amorphous In-Ga-Zn oxide (In:Ga:Zn = 3:1:2), O atom (bonded to 1 In, 1 Ga and 1 Zn; 3.87 Å from the defect) at an O vacancy holding one H (charge +1; as H on metal; the missing O was bonded to 3 In and 1 Zn; nearest metals Zn at 1.7 Å, In at 2.2 Å, In at 2.5 Å, In at 2.6 Å and In at 3.4 Å) / r2SCAN (remark: such values missed their lab check; a learned potential made the glass; includes a lasting rearrangement of the glass) / quadrupole coupling C_Q of ¹⁷O: -4.78 MHz / field-gradient asymmetry η: 0.88